Computed values

Nb₄S₆SeTe in P3m1 / PBE+D3(BJ) / ΔEf -1.02 eV atom⁻¹
indium gallium aluminum antimonide (In₃GaAl₃Sb₇) in R3m / MACE-MPA-0 (machine-learned potential) / ΔEf -0.13 eV atom⁻¹
ReSSe, nanosheet / DFT (LDA) (remark: doubtful: it includes the strain energy of another functional's geometry) / ΔEf -0.33 eV atom⁻¹
vanadium monoselenide (VSe) in P6₃/mmc / PET-OMat-S (machine-learned potential) / ΔEf -0.55 eV atom⁻¹
titanium zirconium tantalum silicide (Ti₂ZrTa₂Si₅) in R3m / PBE+SOC (remark: doubtful: it includes the strain energy of another functional's geometry) / ΔEf -0.34 eV atom⁻¹
TiMoGeSi3 in Amm2 / PET-OMat-S (machine-learned potential) / ΔEf -0.36 eV atom⁻¹
BiVS4 in P-6m2 / DFT-PBE (remark: doubtful: it includes the strain energy of another functional's geometry) / ΔEf -0.17 eV atom⁻¹
intermetallic Dy₂Co₇In₁₆ in Cmmm / DFT-PBE / ΔEf -0.05 eV atom⁻¹
hafnium zirconium nickel silicide (HfZrNiSi₄) in Cmcm / DFT-PBE / ΔEf -0.64 eV atom⁻¹
gallium aluminum antimonide (GaAlSb₂) in P3m1 / DFT-PBEsol / ΔEf -0.12 eV atom⁻¹
gold tin telluride (Au₂SnTe₃) in Imm2 / DFT-PBE (remark: doubtful: it includes the strain energy of another functional's geometry) / ΔEf -0.10 eV atom⁻¹
GeSb2Se4 in I-4m2 / r2SCAN+rVV10 (remark: doubtful: it includes the strain energy of another functional's geometry) / ΔEf -0.16 eV atom⁻¹